DFT results

compound	space group	case	theory	remark	result
GaAs	F-43m	S on As's site at the As core of the 90° Shockley partial, Burgers vector 1/6⟨112⟩, line along ⟨110⟩, glide plane (111), core structure: glide set, with the double-period reconstruction, one defect per 16.0 Å of line	HSE06 on r2SCAN geometries	not checked against measurements; includes the potential of a charged line, which depends on the cell	(+1/-1) transition level above the bulk valence band maximum for the defect at the dislocation core 0.38 eV; (-1/-3) transition level above the bulk valence band maximum for the defect at the dislocation core 0.90 eV
hexagonal SiC	P63mc	Ti substituting for Si at the C-core basal-plane 90° Shockley partial, 4H polytype, Burgers vector 1/3⟨1-100⟩, line along ⟨11-20⟩, glide plane (0001), core structure: glide set, with the single-period reconstruction, one defect per 12.3 Å of line	r2SCAN	not checked against measurements	(0/-1) transition level above the bulk valence band maximum for the defect at the dislocation core 1.75 eV
Si	Fd-3m	interstitial Al at the Frank partial of interstitial type, Burgers vector 1/3⟨111⟩, line along ⟨110⟩, fault plane (111), core structure: 5/7 ring, with every atom fourfold, one defect per 15.4 Å of line	r2SCAN	not checked against measurements	(+1/0) transition level above the bulk valence band maximum for the defect at the dislocation core 0.23 eV; (0/-1) transition level above the bulk valence band maximum for the defect at the dislocation core 0.35 eV